First-principles data

Hf2SnSTe3Se2 in P1 | DFT (PBEsol) (remark: doubtful: it includes the strain energy of another functional's geometry) | heat of formation: -0.7 eV per atom
NbAuAl in P63/mmc | r2SCAN-L | heat of formation: -0.2 eV per atom
Mn3Si in Pm-3n | DFT-LDA (remark: doubtful) | heat of formation: -0.3 eV per atom; vs experiment: Mn3Si (Fm-3m): formation enthalpy -137 kJ/mol, or -0.356 eV/atom (298 K)
BaSrPt2As2 in P-3m1 | HSE06 hybrid DFT | heat of formation: -1.1 eV per atom
CuAgIn2Se2Te2 in P1 | r2SCAN meta-GGA | heat of formation: -0.4 eV per atom
Ti3Se in Cmcm | r2SCAN meta-GGA | heat of formation: -0.7 eV per atom
HfZr2S4Se2 in P-3m1 | rVV10 | heat of formation: -1.6 eV per atom
Al4P3As in Amm2 | optB86b-vdW | heat of formation: -0.6 eV per atom